Computed values

| Compound | Space group | Functional | Result |
|---|---|---|---|
| LaYSeS | R3m | LDA | heat of formation -2.16 eV/atom |
| V₂WIn | No. 123 | r2SCAN | mean atomic volume 15.8 Å3/atom |